## hexagonal La8Be7AlGe4Si4 (#186)
r²SCAN results
mass per unit volume: 5.27 g/cc
decomposition energy (negative if stable): 1 meV atom⁻¹
atomization energy per atom: 4.67 eV/atom
density of states at the Fermi level: 0.41 per eV per atom

## alpha-lithium alanate (#14)
r²SCANh results
first-stage gravimetric H2 release capacity: 5.31 %

## orthorhombic Hf3Zn11 (#71), (011) slab
r²SCAN results
work function: 4.36 eV

## β-molybdenum diboride (#166)
r²SCAN results
net magnetization: 0.00 μB/atom

## orthorhombic BaLa5Ir3 (#62)
r²SCAN results
formation enthalpy: -0.64 eV/atom

## orthorhombic ZrMnSn (#62)
r²SCAN results
mass per unit volume: 7.28 g/cc
atomization energy per atom: 4.47 eV/atom
density of states at the Fermi level: 0.251 per eV per atom

## monoclinic Ti2TcO6 (#10)
r²SCAN results
atomic volume: 10.7 A^3/atom

## triclinic TlCd3O(OH)4F3 (#1)
GW (G0W0@HSE06) results
theoretical band gap: 3.84 eV

## orthorhombic cobalt(II) pyrovanadate (#43)
HSE06 results
mean altermagnetic spin-splitting energy calculated with the HSE06 hybrid functional: 0.056 eV

## orthorhombic Mn9FeZnAl4B10 (#38)
r²SCAN results
bulk modulus B: 147 GPa

## tetragonal Ta2RhZn (#123)
r²SCAN results
formation enthalpy: -0.33 eV/atom

## monoclinic KFe(HAsO4)(H2AsO4)2·H2O (#7)
r²SCAN+U+rVV10 results
formation enthalpy: -1.39 eV/atom